r²SCAN run on Sr3LaRhO6 (10-11) (R-3c, rhombohedral), terminated by half a plane of Rh, with O beneath, from the bulk band edges finished: E_vac − E_CBM = 1.74 eV
r²SCAN run on BaNd2PtO5 (100) (P4/mbm, tetragonal), Nd-terminated, with 2 O beneath, from the bulk band edges (remark: The ionisation energy lies outside the usual range, so it may be wrong; 4f levels left out) finished: E_vac − E_CBM = -1.43 eV
r²SCAN run on SrBiTaO6 (10-10) (P-31c, trigonal), terminated by Bi (out of BiTa), with half a plane of O, half a plane of O, Ta (out of BiTa) and Sr2O4 beneath, from the bulk band edges finished: E_vac − E_CBM = 4.23 eV
r²SCAN run on Si2BP (112) (I-42d, tetragonal), Si-terminated, with Si and BP beneath, from the bulk band edges finished: E_vac − E_CBM = 4.77 eV
HSE run on SrCa8Sb6 (0001) (R-3, rhombohedral), terminated by 3 Ca, with 3 Sb beneath, from the bulk band edges finished: E_vac − E_CBM = 1.58 eV
r²SCAN+U run on potassium chromite (10-14) (R-3m, rhombohedral), O-terminated, with KCr beneath, from the bulk band edges finished: E_vac − E_CBM = -0.24 eV
HSE run on BiZn2VO6 (010) (P-1, triclinic), O-terminated, with ZnO beneath, from the bulk band edges finished: E_vac − E_CBM = 3.86 eV
HSE run on C14H12N4PbS2 (100) (Pc, monoclinic), terminated by S (out of HS), with half a plane of C, N and Pb beneath, from the bulk band edges finished: E_vac − E_CBM = 3.04 eV
HSE run on Al(OH)2I·2H2O (C2/c), (110) surface, ending in H over I, from the bulk band edges finished: E_vac − E_CBM = 2.13 eV
HSE run on AgMg2InTe4 (110) (I-42m, tetragonal), Mg2Te2-terminated, with AgInTe2 beneath, from the bulk band edges finished: E_vac − E_CBM = 3.94 eV
r²SCAN+rVV10 run on Bi2Sn3Te6 (0001) (R-3m, rhombohedral), Te-terminated, with Bi beneath, from the bulk band edges finished: E_vac − E_CBM = 4.22 eV
HSE run on C2H8Cl2CuN4 (001) (C2/c, monoclinic), NCl-terminated, with Cu beneath, from the bulk band edges finished: E_vac − E_CBM = 4.16 eV
HSE run on defect chalcopyrite zinc selenogallate (102) (I-4, tetragonal), ZnGa2Se3-terminated, with Se beneath, from the bulk band edges finished: E_vac − E_CBM = 4.06 eV
r²SCAN run on ScMnAsO (102) (P4/nmm, tetragonal), MnO-terminated, with As beneath, from the bulk band edges finished: E_vac − E_CBM = 3.88 eV
r²SCAN run on monoclinic disilver carbonate (11-1), AgO-terminated, with C beneath, from the bulk band edges finished: E_vac − E_CBM = 4.44 eV
r²SCAN+U run on inverse trirutile Cr2WO6 (001), CrO2-terminated, with WO2 beneath, from the bulk band edges finished: E_vac − E_CBM = 2.86 eV
HSE run on rubidium indium diphosphate (001) (P21/c, monoclinic), terminated by half a plane of O, with O beneath, from the bulk band edges finished: E_vac − E_CBM = 2.45 eV
r²SCAN run on LiTbSe2 (R-3m), (10-14) surface, ending in LiTbSe2 over LiTbSe2, from the bulk band edges (remark: 4f levels left out) finished: E_vac − E_CBM = 3.32 eV
r²SCAN run on PrAl3(BO3)4 (C2/c), (001) surface, ending in O over O and Al, from the bulk band edges (remark: 4f levels left out) finished: E_vac − E_CBM = 2.16 eV
r²SCAN run on Ba3In(BO3)3 (R-3), (31-42) surface, ending in Ba (out of Ba3B3O3) over O, half a plane of O, half a plane of O, Ba2B3O3 (out of Ba3B3O3) and 3 O, from the bulk band edges finished: E_vac − E_CBM = 0.95 eV
HSE run on Cu2CdSiTeSe3 (110) (Cm, monoclinic), terminated by half a plane of Cd, with Te beneath, from the bulk band edges finished: E_vac − E_CBM = 3.80 eV
HSE run on C-type ferric metaphosphate (010), FeO-terminated, with O beneath, from the bulk band edges finished: E_vac − E_CBM = 6.14 eV
r²SCAN+rVV10 run on BaAuScTe3 (100) (P21/m, monoclinic), Au-terminated, with Te beneath, from the bulk band edges finished: E_vac − E_CBM = 3.88 eV
HSE run on Sr2V3O8 (C2/m), (100) surface, ending in Sr over 4 O, from the bulk band edges (remark: The ionisation energy lies outside the usual range, so it may be wrong) finished: E_vac − E_CBM = 0.04 eV
HSE run on Sr2Mn3(HPO4)2(PO4)2 (10-1) (P21/c, monoclinic), O-terminated, with O and Sr beneath, from the bulk band edges finished: E_vac − E_CBM = 2.04 eV
HSE run on NiF3 (R-3), (10-11) surface, ending in half a plane of Ni over F, from the bulk band edges (remark: The electron affinity lies outside the usual range, so it may be wrong) finished: E_vac − E_CBM = 8.97 eV
HSE run on InPS4 (I-4), (001) surface, ending in half a plane of In over 2 S, from the bulk band edges finished: E_vac − E_CBM = 3.79 eV
r²SCAN+U run on Ag2NiGaF7 weberite (011), terminated by 2 F (out of 3 F), with F beneath, from the bulk band edges finished: E_vac − E_CBM = 5.20 eV
HSE run on CuAlSeS (010) (Cc, monoclinic), Cu-terminated, with AlSeS beneath, from the bulk band edges finished: E_vac − E_CBM = 3.49 eV
HSE run on DyP5 (10-1) (P21/m, monoclinic), terminated by 2 P, with DyP2 beneath, from the bulk band edges (remark: 4f levels left out) finished: E_vac − E_CBM = 5.40 eV
HSE run on Nd2(C2O4)3·6H2O (001) (P-1, triclinic), H-terminated, with CO beneath, from the bulk band edges (remark: 4f levels left out) finished: E_vac − E_CBM = 1.30 eV
HSE run on BiSb3Te6 (0001) (R3m, rhombohedral), Te-terminated, with Sb, Te, Sb, Te, Te and Bi beneath, from the bulk band edges finished: E_vac − E_CBM = 4.38 eV